| Crystal | Space group | System | Method | Remark | Result |
|---|---|---|---|---|---|
| amorphous InGaO_x (In/Ga = 3/1) | - | O atom (bonded to 3 In and 1 Ga; to 4 In without the defect; 3.76 Å from the defect) at an O vacancy (charge +2; the missing O was bonded to 3 In and 1 Ga; nearest metals Ga at 1.9 Å, In at 2.3 Å, In at 2.5 Å, In at 2.5 Å and In at 3.4 Å) | LAK on r²SCAN geometries | such values missed their lab check; a learned potential made the glass; includes a lasting rearrangement of the glass | NQCC C_Q for ¹⁷O 3.34 MHz |
| hcp Ru(0001) capped with ThSi2-type LaSi2(100) | - | listed from the bottom up, matched at 30:3 surface cells, strained by up to 1.5%, each crystal's close-packed rows turned from the last one's by 26° | PBEsol + Landauer transport | the same calculation in r2SCAN missed its lab check on sharp joins of pure metals; an idealized interface | area-normalized resistance 2.70 fΩ m²; average reflection probability R for electrons incident from the lower Ru side 85.0 %; average reflection probability of electrons arriving from the overlying LaSi2 53.1 %; Landauer conductance per unit area 0.2557 ×10¹⁵ S/m² |
| gas-phase reaction SiH3(NMe2) → SiH4 + MeN=CH2 | - | - | transition-state theory on r²SCAN-D4//PBE0-D3(BJ) | not checked against measurements | log10 k_uni (s⁻¹) in the high-pressure limit at 200 °C -20.9; log10 k_uni (s⁻¹) in the high-pressure limit at 300 °C -14.9; log10 k_uni (s⁻¹) in the high-pressure limit at 400 °C -10.7 |
| bare (-111) surface of monoclinic ZrO2 | - | surface O atom (bonded to 2 Zr, and to Si of the adsorbate; 0.1 Å above the adsorbate-free surface's top heavy atom) beside reacted SiH4 (split into SiH3 (on O) and H (on Zr)), coverage 0.75 per nm² | r²SCAN+rVV10 | other products may be lower | shortest O–Zr bond length 2.12 Å; length of the longest oxygen–zirconium bond 2.25 Å; O–Si(ads) bond length 1.65 Å |
| alpha-quartz SiO2 | P3221 | Sb on Si's site, in its lowest form at each charge | DD-r²SCAN | not checked against measurements | trap level E_t − E_v (0/-) 5.93 eV; d(E_T − E_V)/dp, 0/-1 level 97 meV/GPa; ∂(E_CBM − ε(0/-1))/∂P 32 meV/GPa |
| a free-standing (110) film of 16 cation layers cut from polar orthorhombic (Pca21) Hf0.5Zr0.5O2 | - | polar axis c, Hf and Zr in alternate planes, bare | r²SCAN+rVV10 | not checked against measurements | layer-averaged cation Bader charge (cation layer 1 from the surface, mean of top and bottom) 2.59 e; layer-averaged cation Bader charge (cation layer 2 from the surface, mean of top and bottom) 2.66 e; layer-averaged cation Bader charge (cation layer 3 from the surface, mean of top and bottom) 2.67 e; layer-averaged cation Bader charge (cation layer 4 from the surface, mean of top and bottom) 2.67 e; layer-averaged cation Bader charge (cation layer 5 from the surface, mean of top and bottom) 2.67 e; layer-averaged cation Bader charge (cation layer 6 from the surface, mean of top and bottom) 2.67 e |
| gas-phase dissociation InMe2(NiPr2) → InMe2 + NiPr2 | - | - | r²SCAN-D4//ωB97X-D3(BJ) | not checked against measurements | bond strength (BDE, 0 K) 2.38 eV |
| β-Si3N4 | P63/m | Au on Si's site, net spin 2 μB at charge +1 and 1 μB at charge 0 | r²SCAN | the spin is unsure; this method missed its lab check | trap level E_t − E_v (+/0) 0.01 eV; trap depth E_c − E_t (+/0) 4.97 eV |
| an O vacancy with added N near the interface of amorphous HfO2 on amorphous InGa3Zn2O8 | - | 2.0 Å into the amorphous HfO2 from interface 1 | TASK | one site in one model; includes a wider rearrangement of the stack; the same calculation in HSE06 missed its lab check | (+4/-1) charge transition level above the VBM of amorphous InGa3Zn2O8 1.88 eV |
| diamond cubic Si | Fd-3m, no. 227 | S–N complex (S_Si–N_i), net spin 0 μB at charge +1 and 1 μB at charge 0 | DD-r²SCAN | depends on the cell's size; such values missed their lab check | vertical emission energy for radiative electron capture at charge state +1 0.08 eV; vertical photoionization energy for electron emission from charge state 0 0.14 eV; vertical optical emission energy, defect to valence band, charge 0 before capture 1.01 eV; vertical valence-band-to-defect transition energy, initial charge +1 1.07 eV |
| amorphous multicomponent oxide with In, Ga and Zn cations in a mole ratio of 1:3:6 | - | Ga atom (neighbours O at 1.83, 1.85 and 1.90 Å; H at 1.57 Å; nearest metal Zn at 3.05 Å; 1.57 Å from the defect) at an O vacancy holding two H (charge +2; as one H on metal and a hydroxyl; the missing O was bonded to 1 In, 1 Ga and 1 Zn; nearest metals Ga at 2.1 Å, Zn at 2.5 Å, In at 2.7 Å, Zn at 3.3 Å and Ga at 3.5 Å) | LAK ΔSCF on r²SCAN geometries | not checked against measurements; a learned potential made the glass; without the cell's charged background, about 0.2 eV higher per unit of positive charge | Ga 2p chemical shift in binding energy, referenced to the average of all Ga sites in the defect-free film 0.13 eV |
| the aqueous reaction H2O + [P(O)2(OH)(OP(O)(OH)2)]⁻ → H3PO4 + [P(O)2(OH)2]⁻ | - | undissociated molecules at 1 mol/L in pure water, no explicit solvent | DLPNO-CCSD(T)/CBS//B3LYP-D4 plus ωB97M-V/SMD solvation | checked against only a few measurements | Gibbs free energy of reaction at 25 °C 1.3 kJ/mol |
| TaC | Fm-3m | Mo migration by the interstitial mechanism | PBEsol on r²SCAN geometries | not checked against measurements | barrier to long-range 3D migration 0.52 eV; E_sol of Mo at the highest saddle point (μ_Mo = E_bulk) 11.37 eV |
| rhombohedral LaAlO3 | - | F substituting for O, charge +1, atom: Al with 5 O at 1.82 to 1.88 Å and 1 F at 2.02 Å, 2.0 Å from the defect | r²SCAN ΔSCF | such values missed their lab check, which had only other elements | Al 2p BE shift vs. pristine crystal 0.41 eV; Al 2p initial-state CLS vs. defect-free bulk 0.37 eV; final-state term of the Al 2p CLS (referenced to the defect-free bulk) 0.04 eV |
| Ti(HCl)(NH)Cl/TiN(100) with mixed N/Ti termination | - | - | RPBE//rev-vdW-DF2 | the same calculation in rev-vdW-DF2 missed its lab check | reaction energy to form it from solid titanium and gaseous HCl, NH3 and H2 -1.59 eV |
| cyclo[CCHCHCH(O)CHCH]_ad + O_ad → cyclo[CCCHCH(O)CHCH]_ad + OH_ad on the (110) surface of Mo | - | - | optB88-vdW//rev-vdW-DF2 | not checked against measurements | reaction energy with each species adsorbed separately 0.56 eV |
| Pca2₁ ZrO2 with 6.25% Ta on cation sites and 3.12% N on anion sites | - | stress-free, one quasi-random Zr30Ta2O62N2 cell | r²SCAN+rVV10 | - | direction-averaged clamped-strain static permittivity 25.8; low-frequency dielectric constant along [100], the long axis, at constant strain 21.7; κ along b (static, fixed strain) 27.5; static dielectric tensor component ε_33 at fixed strain, with 3 along the polar axis c 28.4 |
| gas-phase reaction HiPr-amd → CH3CH(CH3)NC(CH3)NC(CH3)CH3 + H2 | - | HiPr-amd: N,N'-diisopropylacetamidine | ωB97M-V//PBE0-D3(BJ) in PySCF | this method missed its lab check on main-group barriers | ΔH‡_298 (single step) 229.2 kJ/mol |
| a-SiO2/a-InGaZnO4 stack | - | mean line of the regular Si atoms inside the amorphous SiO2 in a stack | HSE06 ΔSCF | one small model of the interface | Si 2p BE vs. amorphous InGaZnO4 VBM (calibrated to one measured line) 100.33 eV |
| clean W(110) vs. amorphous InGaZnO4 with 6.9 OH/nm² | - | initial uptake of tetrakis(dimethylamido)hafnium after the inhibitor (dimethylamino)trimethylsilane (100 Pa; a full layer wherever it stays), precursor at 10 Pa | transition-state theory on rev-vdW-DF2//r²SCAN+rVV10 (no better than guessing on published processes) | this method missed its lab check on sticking probabilities; first steps on ideal surfaces, not a film's selectivity; one patch of a glass that a learned potential made; the slab has a lower form; this approach missed its lab check on selectivity; uptake on InGaZnO4 is rough; uptake on W(110) may be too high | log10 of the relative uptake rate on W(110) versus InGaZnO4 at 150 °C 20.7; log10 of the relative uptake rate on W(110) versus InGaZnO4 at 250 °C 16.6; log10 of the relative uptake rate on W(110) versus InGaZnO4 at 350 °C 13.7 |
| interstitial oxygen just below the silicon-terminated (110) surface of Mo3Si | - | 1.5 O atoms/nm², most stable site 2.15 to 4.3 Å deep | rev-vdW-DF2 | - | frequency ν of the softest of the three localized O modes with the host held fixed 456 cm⁻¹; middle of three vibrational eigenfrequencies with only the O atom free to move 566 cm⁻¹; O vibrational frequency (highest of three modes, frozen lattice) 664 cm⁻¹ |
| anatase TiO2 co-doped with 1 Nd substituting for Ti and 1 interstitial H per 8 formula units | - | lowest arrangement found, stress-free, space group P1, the ideal anatase cell's axes a ≤ b, single domain at 0 K and fixed strain | r²SCAN+rVV10 with PBEsol's Born charges and ε∞ | this method missed its lab check; the cell is polar, so this may be a frozen ferroelectric's response | average static dielectric constant 36.3; ε_s along a 50.6; static dielectric constant along b 33.1; static dielectric constant along c 25.3 |
| interstitial O in amorphous In-Ga-Zn oxide (In:Ga:Zn = 1:2:1) | - | at a site where it rests at charge 0 as a peroxide ion, with O bonded to Zn at 2.08 Å, Ga at 2.17 Å, In at 2.22 Å, and O bonded to Ga at 2.12 Å, In at 2.18 Å, Fermi level at the conduction band minimum, against ½O2 | HSE06 (relaxed in HSE06) | a learned potential made the glass; not checked against measurements, and a related check on crystals missed; one site in one model; a lower form of another sort isn't counted | formation energy in charge state -1 0.45 eV |
| cristobalite-like GeSe2 | I-42d | Br on Se's site | G₀W₀@r²SCAN + r²SCAN+rVV10 relaxation energies | not converged with the cell's size; not checked against measurements | trap level E_t − E_v (+/-) 1.56 eV |
| wurtzite ZnO | P63mc, no. 186 | As substituting for Zn, charge +2, spin 1/2, about C3v symmetry, nucleus: O with 1 As at 1.86 Å and 3 Zn at 2.09 to 2.14 Å, 1.86 Å from the atom with the most spin, mean of 3 alike | HSE06 | this charge is never the stable one | smallest-magnitude principal value of the ¹⁷O hyperfine tensor -141 MHz; oxygen-17 hyperfine interaction tensor eigenvalue with the middle absolute value -141 MHz; principal component of A(¹⁷O) with the largest absolute value -225 MHz; A_iso^core(¹⁷O) 20.3 MHz |
| dissociative electron attachment to gas-phase CF3CH=CHCF3 giving H⁻ + CF3CHCCF3 | - | parent molecule: (E)-1,1,1,4,4,4-hexafluoro-2-butene | ωB97M-V//ωB97X-D3(BJ) | not checked against measurements | 0 K thermochemical threshold energy 4.17 eV |
| amorphous InZnO_x (In/Zn = 5/1) | - | In atom (neighbours O at 2.07, 2.10, 2.20, 2.22 and 2.23 Å; H at 2.11 Å; nearest metal Zn at 2.96 Å; 2.07 Å from the defect) at an O vacancy holding two H (charge +1; as two H on metals; the missing O was bonded to 3 In; nearest metals In at 2.1 Å, In at 2.1 Å, In at 2.2 Å, Zn at 3.3 Å and Zn at 3.4 Å) | LAK on r²SCAN geometries | a learned potential made the glass; the structure isn't a minimum in HSE06; this form is never the stable one in HSE06 | site-projected s spin magnetisation (PAW sphere) -0.002 electrons; p spin population ρ_p inside the atom's PAW sphere -0.002 electrons; d-projected spin population within the atomic PAW sphere 0.001 electrons |
| aqueous reaction with reactants Br2 and InCl2(AsH2)(H2O) and products AsH2Br and InBrCl2(H2O) | - | undissociated molecules at 1 mol/L in pure water, no explicit solvent | ωB97M-V/C-PCM//B3LYP-D4 | checked against only a few measurements | Gibbs free energy of reaction at 25 °C -179.5 kJ/mol |
| HF-assisted hydrolysis of the Si–F bond in Si(OH)3-F in aqueous solution | - | 3 further explicit waters, etchant at 1 mol/L, associative path | DLPNO-CCSD(T)/CBS//B3LYP-D4 plus ωB97M-V/SMD solvation | this method missed its lab check | activation free energy at 25 °C (largest rise from the reactants or any earlier minimum) 88.5 kJ/mol; log10 k (Eyring, per bond, k in s⁻¹, 25 °C, 1 M etchant) -2.7 |
| gaseous SiMe2Ph | - | name: dimethyl(phenyl)silicon | binary-encounter-Bethe (BEB) theory on Hartree-Fock orbitals with an ωB97M-V threshold | not checked against measurements | total electron-impact ionization cross section at 50 eV 20.7 Å²; total electron-impact ionization cross section at 70 eV 21.7 Å²; total electron-impact ionization cross section at 100 eV 20.9 Å²; total electron-impact ionization cross section at 200 eV 16.3 Å²; total electron-impact ionization cross section at 500 eV 9.43 Å²; total electron-impact ionization cross section at 1000 eV 5.68 Å² |
| gas-phase reaction BH2(SiH3) → BH(SiH3) + H | - | - | r²SCAN-D4//PBE0-D3(BJ) | not checked against measurements | bond dissociation enthalpy (BDE) at 298 K 403.8 kJ/mol |
| amorphous multicomponent oxide with In, Ga and Zn cations in a mole ratio of 2:1:1 | - | O atom (neighbours Ga at 1.83 Å (which has 4 O), Zn at 1.94 Å (4 O), In at 2.10 Å (5 O); 3.05 Å from the defect) at an O vacancy (charge +2; the missing O was bonded to 1 In, 2 Ga and 1 Zn; nearest metals Ga at 2.1 Å, Ga at 2.2 Å, In at 2.7 Å, Ga at 3.0 Å and Zn at 3.1 Å) | r²SCAN | such values missed their lab check; a learned potential made the glass; includes a lasting rearrangement of the glass; the sign means little, as η is near 1 | NQCC C_Q for ¹⁷O 3.96 MHz; η (EFG) 0.95 |